## the aqueous cleavage of the Si-O bond of SiF3-OZr(OH)3 (a cluster model of a silicate of Zr) by HF2⁻, 3 further explicit waters, etchant at 1 mol/L, associative path
r²SCAN-D4/SMD//B3LYP-D4 results
remark: this method missed its lab check; the change with temperature is unreliable; the metal has fewer neighbors than in many solids, so may react far more easily than its film; the metal may hold too few waters; forms with a further bridge, which can be much lower, were left out
log₁₀(k_TST/s⁻¹) per bond (80 °C, [etchant] = 1 M): 5.1

## Si-C bond of SiF₃-CH₂NH₂ cleaved by water in aqueous solution (a cluster model of an as-made or plasma-treated low-k film), neat H₂O, associative path, 3 added explicit H₂O
ωB97M-V/C-PCM//B3LYP-D4 results
remark: this method missed its lab check; the change with temperature is unreliable
log10 k (Eyring, per bond, k in s⁻¹, 80 °C, pure water): -7.0
log10 k (Eyring, per bond, k in s⁻¹, 160 °C, pure water): -3.4

## the aqueous cleavage of the Si-N bond of Si(OSiH3)(NH2)2-NHSiH3 (a cluster model of silicon oxynitride) by HF with H3PO4, 3 further explicit waters, etchant at 1 mol/L, its parts already together, associative path
r²SCAN-D4/SMD//B3LYP-D4 results
remark: this method missed its lab check; the change with temperature is unreliable; probably overstates the barrier, as another protonated group would leave first; another of the molecules may react from a side branch more easily; ωB97M-V's Si-N barriers are far below those from measured etch rates
log₁₀(k_TST/s⁻¹) per bond (80 °C, [preassociated etchant] = 1 M): 1.5
log₁₀(k_TST/s⁻¹) per bond (160 °C, [preassociated etchant] = 1 M): 3.8

## the aqueous cleavage of the Ge-Ge bond of GeH2(GeH3)-GeH3 (a cluster model of germanium) by water, no further explicit waters, etchant at 1 mol/L, direct path with no adduct
ωB97M-V/C-PCM//B3LYP-D4 results
remark: this method missed its lab check; the change with temperature is unreliable; ωB97M-V's barriers for Ge and SiGe are far above those from measured etch rates
log10 k (Eyring, per bond, k in s⁻¹, 80 °C, pure water): -17.7
log10 k (Eyring, per bond, k in s⁻¹, 160 °C, pure water): -12.7